Computed values

hexagonal Y2CSe (P63/mmc) by HSE -> calculated direct band gap 1.01 eV
double perovskite OsSm2LiO6 by HSE (remark: 4f levels left out) -> calculated direct band gap 2.61 eV
Nd3Cu3Bi4 (I-43d) by HSE (remark: 4f levels left out) -> calculated direct band gap 0.58 eV
monoclinic potassium tetrafluoroargentate(II) by HSE -> calculated direct band gap 2.77 eV, calculated band gap with SOC 2.37 eV